First-principles data

We ran scalar-relativistic r2SCAN on a single gas-phase pair of neutral H and Li atoms (positive sign corresponds to δ+ on Li, lowest electronic state obtained) and found that its dipole moment (0.6 Å apart) is 5.05 D, its dipole moment (0.7 Å apart) is 4.91 D, its dipole moment (0.8 Å apart) is 4.84 D, its dipole moment (0.9 Å apart) is 4.85 D, its dipole moment (1 Å apart) is 4.91 D and its dipole moment (1.1 Å apart) is 5.01 D. When the reaction IrCp(CO)2* → IrCp(CO)* + CO* on Ir(111) is calculated with rev-vdW-DF2 (remark: this method puts whole depositions too far uphill), the reaction energy (each species adsorbed separately) is -0.35 eV.